Calculated properties

Calculations on Li2BaTiO4 (space group I-42m, #121) (ε_[001] = -0.75%, uniaxial) with HSE06 yield a calculated bandgap energy of 6.12 eV. As measured, Na (Im-3m) has a plasma energy of 5.91 eV (from optical plasma edge, core polarisation neglected). Calculations on bcc Na with PBEsol yield a DOS near EF (about ±0.2 eV) of 0.457 states/eV per atom, an average band velocity magnitude at EF of 10.70 10⁵ m/s, an isotropically averaged Drude plasma energy of 6.045 eV and an orientationally averaged ρλ figure of merit of 13.91 10⁻¹⁶ Ω m².